Task: estimate the r²SCAN result for wurtzite GaN co-doped with Zn (8.33% of cation sites) and Si (8.33% of cation sites) ((0001) thin film, in-plane biaxial strain +2%, one Ga40Zn4Si4N48 quasirandom supercell, homogeneous ferroelectric switching along the path through the planar h-BN-like configuration) (remark: not checked against measurements).
Answer: switching barrier E_b 461.5 meV per formula unit, energy offset of the reversed-polarization state from the starting state, without dopant migration 0.7 meV per formula unit and ferroelectric polarization P_s along c, half of the total reversal 2P_s 127.8 μC/cm2

Q: What does HSE06 on r²SCAN+rVV10 geometries give for wurtzite Al0.67Sc0.33N with substitutional Ti (8.33% of cations) and substitutional C (8.33% of anions) (fully relaxed, one Al28Sc16Ti4C4N44 SQS, uniform switching through the layered hexagonal (P6_3/mmc) structure) (remark: not checked against measurements)?
A: The switching barrier E_b is 63.7 meV per formula unit.

Task: estimate the GGA-PBEsol result for wurtzite AlN co-doped with Li (12.5% of cation sites) and Hf (25% of cation sites) (fully relaxed, one Al30Hf12Li6N48 SQS, uniform switching through the layered hexagonal (P6_3/mmc) structure) (remark: not checked against measurements).
Answer: switching barrier E_b 21.8 meV per formula unit, energy offset of the reversed-polarization state from the starting state, without dopant migration 2.5 meV per formula unit and ferroelectric polarization P_s along c, half of the total reversal 2P_s 96.2 μC/cm2

Q: What does r²SCAN+rVV10 give for polar Pca2₁ Hf0.5Zr0.5O2 containing Zn on 3.12% of cation sites together with compensating O-site vacancies on 1.56% of O sites (biaxially strained (+2%) (001) film, single Zr16Hf15ZnO63 SQS, coherent polarization reversal, O-crossing path through Pbcm (cation planes traversed)) (remark: not checked against measurements)?
A: The switching barrier E_b is 149.2 meV per formula unit, the energy offset of the reversed-polarization state from the starting state, without dopant migration is 0.7 meV per formula unit and the ferroelectric polarization P_s along c, half of the total reversal 2P_s is 69.7 μC/cm2.

Q: What does r²SCAN give for wurtzite AlN co-doped with In (12.5% of cation sites) and La (12.5% of cation sites) (fully relaxed, one Al36In6La6N48 SQS, uniform switching through the layered hexagonal (P6_3/mmc) structure) (remark: not checked against measurements)?
A: The switching barrier E_b is 310.7 meV per formula unit, the energy offset of the reversed-polarization state from the starting state, without dopant migration is 5.8 meV per formula unit and the ferroelectric polarization P_s along c, half of the total reversal 2P_s is 120.7 μC/cm2.

Task: estimate the GGA-PBEsol result for wurtzite ZnO co-doped with Li (16.7% of cation sites) and Ga (16.7% of cation sites) (unstressed, one Zn32Li8Ga8O48 SQS, +P to −P along the lowest unconstrained path located, 48 f.u. switched) (remark: not checked against measurements).
Answer: switching barrier E_b 47.5 meV per formula unit

Task: estimate the r²SCAN result for wurtzite ZnS with Mg on 33.3% of the cation sites (stress-free, one quasi-random Zn32Mg16S48 cell, uniform polarization reversal through the layered hexagonal structure) (remark: not checked against measurements).
Answer: switching barrier E_b 259.8 meV per formula unit and energy offset of the reversed-polarization state from the starting state, without dopant migration 0.1 meV per formula unit

Task: estimate the r²SCAN+rVV10 result for Ti-doped polar orthorhombic HfO2 (Pca2₁) with Ti on 12.5% of cation sites ((111) thin film, in-plane biaxial strain -2%, one Hf28Ti4O64 quasirandom supercell, homogeneous ferroelectric switching along the polar/spacer layer-exchange path) (remark: not checked against measurements).
Answer: switching barrier E_b 58.6 meV per formula unit, energy offset of the reversed-polarization state from the starting state, without dopant migration -0.8 meV per formula unit, ferroelectric polarization P_s along c, half of the total reversal 2P_s 60.3 μC/cm2 and P_s (⊥ film plane) 36.0 μC/cm2